compound	symmetry	system	theory	remark	result
InGaZnO4	#10	vacancy–vacancy defect pair (Vac_O–Vac_Zn), ordered-cation model, ground-state structure for each q	HSEsol	not checked against measurements	relaxation volume at charge +2, Fermi level at the top of the valence band 2.7 Å^3; defect relaxation volume in charge state +2 at EF = E_CBM 10.0 Å^3; sensitivity of the defect formation energy to biaxial tensile strain in the (001) plane, charge state +2, electron chemical potential at the VBM -39 meV/%; linear coefficient of E_f(ε) for uniaxial stress in the [100] direction, ε > 0 in tension, charge state +2, εF at the VBM -80 meV/%
α-Al2O3	-	S incorporated on the O sublattice (S_O), uncharged defects at 1E20/cm3, mean over crystal directions	r2SCAN + T-matrix and Boltzmann transport	this method missed its lab check	lattice thermal conductivity κL at 300 K in the mass-only approximation for defect scattering 38.3 W m-1 K-1; κL (300 K, defect IFC perturbation only) 34.2 W m-1 K-1
α-cristobalite SiO2(101) surface with 4.9 single silanol groups per nm²	-	band of the O-H stretch of OH bonded to Hf (the highest in wavenumber of 3 such; one mode per cell) at the reacting site before the step Hf-O-H* + SiH3(NiPr2) → Hf-O-SiH3* + HNiPr2 (earlier: HfCl4 binds at O-H and loses Cl as HCl, then H2O replaces the grafted group's Cl with OH, releasing HCl (three times)), computational cell 1.6 nm² in area	GGA-PBEsol	not checked against measurements; rough, from few k-points	IR intensity per cell summed over both in-plane directions 76 km/mol
Mo	#229	Ta_Mo at the unstable stacking fault along the 1/2[1-11] slip path on (110)	r²SCAN	not checked against measurements	segregation energy at the site closest to the fault plane (negative = bound) 0.018 eV; segregation energy at the lowest-energy site near the fault (negative = bound) 0.012 eV; Δγ per 1% of sites (dilute random solution estimate) 6.1 mJ/m²
an isolated pair of neutral Co and Kr atoms	-	lowest electronic state found, head-on collision, by centre-of-mass energy	scalar-relativistic PBE0	not checked against measurements	minimum internuclear distance at a collision energy of 1000 eV 0.577 Å; minimum internuclear distance at a collision energy of 3000 eV 0.3999 Å
hydroxylated monoclinic HfO2(-111), with 2.3 terminal OH and 2.3 bridging OH per nm²	-	reaction OH* + aniline → NHPh* + H2O, 1.31 nm² cell	ωB97M-V//r2SCAN+rVV10	not checked against measurements	reaction energy to the adsorbed products, relative to the separated reactants -0.96 eV; overall reaction energy, separated reactants to separated products 0.16 eV; energy of desorption of the volatile product 1.12 eV
Ru(10-15) with adsorbed cyclo-CCCCHCH	-	-	rev-vdW-DF2	-	net Bader charge of the adsorbate -1.10 e; work function shift on adsorption at 1 adsorbate per 1.35 nm² -0.20 eV; largest harmonic frequency of the adsorbed species 3106 cm-1
diamond cubic Si	#227	Sn–vacancy defect pair (Sn_Si–Vac_Si), charge -1, spin 1/2, about C2h symmetry, nucleus: Si with 4 Si at 2.36 to 2.39 Å, 3.93 Å from the atom with the most spin, mean of 4 alike	PBEsol on HSE06 geometries	sensitive to the k-mesh	integrated spin magnetization in the atom's Voronoi volume 0.010 electrons
clean W(110)	-	reaction Ta(NMe2)5 → Ta(NMe2)4* + NMe2* (Ta(NMe2)5 = pentakis(dimethylamido)tantalum) at a full inhibitor layer of (dimethylamino)trimethylsilane (bound by SiMe3(NMe2) → SiC5H14N* + ½ H2; 2.0 per nm²), A = 1.48 nm², P = 10 Pa	transition-state theory on optB88-vdW//r2SCAN+rVV10	not checked against measurements; a product has no bond to the surface, and might desorb; the inhibitors move aside, over an unknown barrier; with estimated vibrations	log10(k_−1/s⁻¹) for the reverse step at 250 °C -3.5
Pca2₁ ZrO2 with 9.38% Ni on cation sites, compensated by vacancies on 4.69% of O sites	-	stress-free, Zr29Ni3O61 SQS supercell, one configuration	r²SCAN	not checked against measurements	Hill bulk modulus, BH 172 GPa; Hill shear modulus, GH 78 GPa
amorphous In-Zn-O with In:Zn = 5:1	-	O atom (bonded to 4 In; 3.97 Å from the defect) (the higher in coupling of 2 such) at an O vacancy (charge +2; the missing O was bonded to 4 In; nearest metals In at 2.1 Å, In at 2.2 Å, In at 2.3 Å, In at 2.3 Å and In at 3.4 Å)	HSE06 on r2SCAN geometries	such values missed their lab check; a learned potential made the glass; includes a lasting rearrangement of the glass	C_Q(¹⁷O) 2.55 MHz
dissociation of an isolated SeHBr molecule into SeBr and H⁻ upon capture of a free electron	-	-	ωB97M-V//ωB97X-D3(BJ)	not checked against measurements	thermodynamic threshold (T = 0 K) 2.19 eV
the aqueous cleavage of the Si-N bond of Si(NH2)3-NHSiH3 (a cluster model of silicon nitride) by H3PO4 with H3O⁺	-	3 further explicit waters, etchant at 1 mol/L, its parts already together, associative path	PBE0-D3(BJ)/SMD//B3LYP-D4	this method missed its lab check	ΔG of the product complex vs. separated reactants (25 °C) -135.4 kJ/mol